First-principles data

* antifluorite Mg2Ge in Fm-3m, No. 225: the RPA on a reaction (on r2SCAN's orbitals) reaction energy ΔE_rxn for loss of magnesium as a solid in the random-phase approximation (RPA) 0.56 eV per Mg atom
* rhombohedral Mg3Rh3Ge in R-3m, No. 166: the RPA on a reaction (on r2SCAN's orbitals) reaction energy ΔE_rxn for loss of magnesium as a solid in the random-phase approximation (RPA) -0.02 eV per Mg atom
* tetragonal Mg4PdPt in I422, No. 97, reaction: release_Mg: the RPA on a reaction (on r2SCAN's orbitals) reaction energy ΔE_rxn for loss of magnesium as a solid in the random-phase approximation (RPA) 0.15 eV per Mg atom
* cubic MgRhSb in F-43m, No. 216: the RPA on a reaction (on r2SCAN's orbitals) reaction energy ΔE_rxn for loss of magnesium as a solid in the random-phase approximation (RPA) 0.20 eV per Mg atom